Within r2SCAN, a vacant Si site adjacent to a C antisite on the Si site in 4H-silicon carbide in P63mc, no. 186 (Si(h) and Si(k) sites, total magnetization 2 μ_B (q = -2) and 1 μ_B (q = -3)) (remark: the spin is unsure; such barriers missed their lab check, and real ones can be far lower) is found to have a classical capture barrier from the configuration-coordinate curves (electron capture at charge -2) of 0.01 eV and a Marcus capture barrier (electron capture at charge -2) of 0.01 eV.
Within HISS, Ca on Hf's site next to interstitial F in monoclinic HfO2 in P21/c (net spin 1 μB at charge -2 and 0 μB at charge -3, in a metastable form at charge -3) (remark: one charge is never the lowest (negative U); the host also self-traps holes; from an extrapolated curve; such barriers missed their lab check, and real ones can be far lower) is found to have a classical capture barrier from the configuration-coordinate curves (hole capture at charge -3) of 0.33 eV.
Within r2SCAN, Cd at the Ga position adjacent to Cd at the Ga position in hexagonal gallium(III) nitride (N↑ − N↓ equivalent to 1 μB at q = -1 and 0 μB at q = -2) (remark: the pair isn't bound at some charges; such barriers missed their lab check, and real ones can be far lower) is found to have a classical capture barrier from the configuration-coordinate curves (electron capture at charge -1) of 0.74 eV, a Marcus capture barrier (electron capture at charge -1) of 1.02 eV, a classical capture barrier from the configuration-coordinate curves (hole capture at charge -2) of 0.58 eV and a Marcus capture barrier (hole capture at charge -2) of 0.40 eV.
Within r2SCAN, W at the Al position in wurtzite aluminum nitride (N↑ − N↓ equivalent to 2 μB at q = +1 and 3 μB at q = 0) (remark: the spin is unsure; the carrier changes its orbital on the way; from an extrapolated curve; such barriers missed their lab check, and real ones can be far lower) is found to have a classical capture barrier from the configuration-coordinate curves (electron capture at charge +1) of 0.11 eV and a classical capture barrier from the configuration-coordinate curves (hole capture at charge 0) of 1.86 eV.
Interstitial N in HfZrO4 in Pc (net spin 0 μB at charge -1 and 1 μB at charge -2) was studied in DD-r2SCAN (remark: one charge is never the lowest (negative U); from an extrapolated curve; such barriers missed their lab check, and real ones can be far lower), where its classical capture barrier from the configuration-coordinate curves (electron capture at charge -1) equals 0.20 eV and its Marcus capture barrier (electron capture at charge -1) equals 0.12 eV.
A vacant Ga site adjacent to Hf at the Ga position in beta-gallium(III) oxide in C2/m, no. 12 (at Ga sites with 4 O neighbors (average 1.84 Å) and 4 O neighbors (average 1.84 Å), spin moment 2 μB in the +2 charge state and 1 μB in the +1 charge state) was studied in DD-r2SCAN (remark: one charge is never the lowest (negative U); the pair isn't bound at some charges; the carrier changes its orbital on the way; one vibration describes it poorly; from an extrapolated curve; such barriers missed their lab check, and real ones can be far lower), where its classical capture barrier from the configuration-coordinate curves (electron capture at charge +2) equals 0.15 eV.
Within HISS, Cu on Zr's site in monoclinic ZrO2 in P21/c (net spin 1 μB at charge 0 and 0 μB at charge -1) (remark: the spin is unsure; a lower electronic state was found; the host also self-traps holes; from an extrapolated curve; such barriers missed their lab check, and real ones can be far lower) is found to have a classical capture barrier from the configuration-coordinate curves (hole capture at charge -1) of 0.00 eV.
Within DD-r2SCAN, an interstitial vanadium atom adjacent to substitutional Au in diamond cubic silicon (N↑ − N↓ equivalent to 2 μB at q = +2 and 1 μB at q = +1) (remark: may be a broken-symmetry spin state; such barriers missed their lab check, and real ones can be far lower) is found to have a classical capture barrier from the configuration-coordinate curves (hole capture at charge +1) of 0.00 eV and a Marcus capture barrier (hole capture at charge +1) of 0.00 eV.
An interstitial Fe atom in alpha-aluminum oxide in R-3c, no. 167 (N↑ − N↓ equivalent to 3 μB at q = +1 and 2 μB at q = 0) was studied in r2SCAN (remark: from an extrapolated curve; such barriers missed their lab check, and real ones can be far lower), where its classical capture barrier from the configuration-coordinate curves (electron capture at charge +1) equals 0.02 eV.